Calculated properties

[PBEsol] Ag3Ni3Sn2 [Pm]: density of states within about 0.2 eV of the Fermi energy = 0.513 states/eV per atom